Simulation summary

We ran MACE-MPA-0 (machine-learned potential) on a molybdenum-for-iron substitution in Ni₃Fe (I4/mmm, No. 139) (1 of 8 replaced) and found that its substitutional energy is 0.3 eV.